DFT results

At the DFT-PBEsol level, the neutral V_O defect in beryllium oxide [P4_2/mnm] (32-atom host supercell, Be-rich regime) shows a formation energy of 1.78 eV.
According to DFT-PBEsol, the neutral V_Mn defect in sodium manganese dioxide [P-1] (24-atom supercell, elemental reference states) has a formation energy of 2.96 eV.
At the r²SCAN+rVV10 level, the neutral V_Mg defect (site 2 of 2) in Mg2GeHfO6 [R3] (40-atom supercell, elemental reference states) (remark: doubtful: it includes the strain energy of another functional's geometry) shows a formation energy of 9.63 eV.
According to DFT-r2SCAN, a neutral In vacancy in Al3In [I4/mmm] (36-atom cell, In-rich) (remark: doubtful: it includes the strain energy of another functional's geometry) has a formation energy of 0.50 eV.
According to DFT-PBE, the neutral V_Zr defect in Zr2AlN MAX phase (32-atom supercell, elemental reference states) has a formation energy of 3.46 eV.
At the DFT-PBE level, the neutral B_i defect in Na3BN2 [P2_1/c] (24-atom supercell, elemental reference states) shows a formation energy of 2.60 eV.
According to SevenNet-0 (machine-learned potential), the neutral Te_i defect in MoReS3Te [P3m1] (24-atom supercell, elemental reference states) (remark: doubtful: it includes the strain energy of another functional's geometry) has a formation energy of 3.01 eV.
At the DFT-PBEsol level, the neutral V_Pb defect in lead molybdate [C2/c] (24-atom supercell, elemental reference states) shows a formation energy of 5.16 eV.
According to DFT-r2SCAN, the neutral V_C defect (next to 3 Nb and 3 Zr) in ZrNb3C2N2 [P3m1] (32-atom supercell, elemental reference states) has a formation energy of 1.74 eV.
At the PET-OMat-S+D3(BJ) (machine-learned potential) level, the neutral H_i defect in wurtzite aluminum nitride [P6_3mc] (36-atom host supercell, N-rich regime) shows a formation energy of 2.72 eV.
According to DFT-PBE, the neutral H_i defect in PbSnSSe [R3m] (28-atom supercell, elemental reference states) (remark: doubtful) has a formation energy of 0.94 eV.
According to DFT-r2SCAN, the neutral P_Se defect in Mg4P2Se [P4/mmm] (28-atom supercell, elemental reference states) has a formation energy of 1.98 eV.
At the DFT-PBEsol level, a neutral O vacancy in ZnO [P42/mnm] (under +3% of biaxial strain in the (001) plane, 32-atom cell, O-rich) shows a formation energy of 3.91 eV.
According to DFT (LDA), the neutral O_i defect in rutile tin dioxide [P4_2/mnm] (24-atom host supercell, Sn-rich regime) (remark: doubtful: it includes the strain energy of another functional's geometry) has a formation energy of 4.62 eV.
According to SevenNet-l3i5 (machine-learned potential), a neutral Mo vacancy in A15 Mo3Al [Pm-3n] (32-atom cell, Mo-rich) has a formation energy of 2.46 eV.
At the r²SCAN+D3(BJ)-ATM level, the neutral V_Hf defect (site 1 of 2) in Hf2ZrTiO8 [Pm] (24-atom supercell, elemental reference states) (remark: doubtful: it includes the strain energy of another functional's geometry) shows a formation energy of 17.41 eV.
According to DFT-r2SCAN, the neutral V_Te defect in PbSnSe2Te [R3m] (35-atom supercell, elemental reference states) (remark: doubtful: it includes the strain energy of another functional's geometry) has a formation energy of 0.80 eV.
According to PET-MAD-S 1.6 (machine-learned potential), the neutral Te_S defect in Cd3SSeTe [P3m1] (24-atom supercell, elemental reference states) has a formation energy of 0.44 eV.
According to vdW-DF-cx, a neutral Sb-on-Al antisite (next to 3 P and 1 Sb) in Al2PSb [R3m] (28-atom cell, from the pure elements) (remark: doubtful: it includes the strain energy of another functional's geometry) has a formation energy of 1.61 eV.
According to SevenNet-0 (machine-learned potential), the neutral V_Zn defect (site 2 of 2) in Cd2ZnTe3 [P3m1] (36-atom supercell, elemental reference states) has a formation energy of 1.57 eV.
At the DFT-PBEsol level, the neutral V_C defect in Re2C [P6_3/mmc] (24-atom host supercell, C-rich regime) (remark: doubtful: it includes the strain energy of another functional's geometry) shows a formation energy of 1.85 eV.
At the DFT-PBEsol level, a neutral As-on-P antisite in Al3PAs2 [P3m1] (24-atom cell, from the pure elements) shows a formation energy of 0.25 eV.
At the DFT-PBEsol level, the neutral V_O defect (next to 2 Ru) in Ba3ZrRu2O9 [P6_3/mmc] (30-atom supercell, elemental reference states) shows a formation energy of 3.69 eV.
At the MACE-MPA-0 (machine-learned potential) level, a neutral Ga interstitial in InGa2P2Bi [P3m1] (24-atom cell, from the pure elements) shows a formation energy of 1.28 eV.